Calculated properties

1. TiSi [Pnma], interstitial Ar (Ar_i), argon in its most stable position, adjacent to 3 Ti and 1 Si, with off-site displacement of host Si: r²SCAN Ar Bader charge -0.31 e, V_Bader(Ar) 15.3 Å3